## Zn2InN (space group P63/mmc)
r2SCAN+D3(BJ) results
volume per atom: 15.0 Å³ per atom

## orthorhombic tungsten phosphide, (010)-plane biaxial strain: +2%, cell clamped out of plane
DFT (PBEsol) results
density of electronic states g(E) within roughly 0.2 eV on either side of the Fermi level: 0.466 states/eV per atom
total energy per atom referenced to zero strain: 21.81 meV/atom
average of the two in-plane principal stresses (tension taken as positive): 11.47 GPa

## Ti2TaCu3 (space group P2/m, no. 10)
DFT (PBEsol) results
crystal density: 9.254 g/cc
⟨dNN⟩: 2.641 Å
lattice constant a: 4.649 Å
unit-cell parameter b: 2.762 Å
c-axis lattice parameter: 6.533 Å
conventional unit-cell parameter β: 90.93 °

## SrCaTi2N4 (space group P4mm, no. 99)
DFT (PBEsol) results
remark: doubtful
conduction-band effective mass: 0.22 mₑ